{"compound": "Co₄Cu₃Ag₃Al₄", "space_group": "P1̄, No. 2", "method": "MACE-MPA-0 (machine-learned potential)", "remark": "doubtful: the cell and its end members may not have kept one structure", "ΔE_mix vs. C2/m Co₂Ag₃Al₂ and C2/m Co₂Cu₃Al₂ [meV atom⁻¹]": 35.86}